Simulation summary

## Cs₂CaF₄ (I4/mmm, No. 139), (001) facet, 22.1 Å slab
HSEsol results
ionization potential (IP): 7.35 eV

## PtSe₂ (R3̄m, No. 166), 2D sheet, 3L
optB88-vdW results
ionization potential (IP): 5.17 eV